Calculated properties

Task: estimate the rev-vdW-DF2 result for the reaction MoO2Cl2* + SiI3* → MoO2Cl* + SiClI3* on Si-terminated hexagonal MoSi2(10-11) (remark: a lower path, on which other bonds change too, may exist).
Answer: stretched Mo-Cl bond length in the TS geometry (bond breaking) 2.77 Å, d(Cl–Si) at the transition state for the incipient bond 2.75 Å, magnitude of the imaginary vibrational wavenumber at the saddle point, slab kept rigid 66 cm-1, net Bader charge of the adsorbate at the transition state -2.19 e and ZPE correction to Ea,fwd -0.01 eV

Q: What does rev-vdW-DF2 give for the reaction MoOCl3* → MoOCl2* + Cl* on Mo(110) precovered with 14.3 Zn per nm² (1.12 nm² cell)?
A: The stretched Mo-Cl bond length in the TS geometry (bond breaking) is 3.20 Å, the magnitude of the imaginary vibrational wavenumber at the saddle point, slab kept rigid is 73 cm-1, the net Bader charge of the adsorbate at the transition state is -1.04 e and the ZPE correction to Ea,fwd is -0.02 eV.